Computed values

## 3C-SiC (F-43m) with Ga on 1.56% of the C sites (7.6×10²⁰ cm⁻³), periodic array of neutral dopants, at the undoped r2SCAN lattice, no spin-orbit coupling
r2SCAN meta-GGA results
remark: not checked against measurements
theoretical mean energy of the lowest minority-spin impurity band in the gap (above the valence band edge): 0.96 eV
theoretical bottom of the lowest minority-spin impurity band in the gap (above the valence band edge): 0.80 eV
theoretical top of the lowest minority-spin impurity band in the gap (above the valence band edge): 1.41 eV
lowest in-gap impurity-band occupancy (minority spin): 96 %
share on Ga of the lowest minority-spin impurity band in the gap: 31 %
lowest minority-spin in-gap IB weight on Ga's neighbors: 27 %

## 4H-SiC (P63mc) doped with bismuth to 3.0×10²¹ cm⁻³ (6.25% of the carbon sites), periodic neutral impurity centers of 3m symmetry, hexagonal site with a first shell of 4 Si, pristine r2SCAN lattice vectors, non-SOC calculation
HSE06 on r2SCAN geometries results
remark: not checked against measurements; another form is close in energy, and other methods may prefer it; the valence band edge is ill-defined
theoretical mean energy of the lowest minority-spin impurity band in the gap (above the valence band edge): 0.34 eV
theoretical bottom of the lowest minority-spin impurity band in the gap (above the valence band edge): -0.06 eV
theoretical top of the lowest minority-spin impurity band in the gap (above the valence band edge): 0.95 eV
lowest in-gap impurity-band occupancy (minority spin): 100 %
share on Bi of the lowest minority-spin impurity band in the gap: 33 %
lowest minority-spin in-gap IB weight on Bi's neighbors: 18 %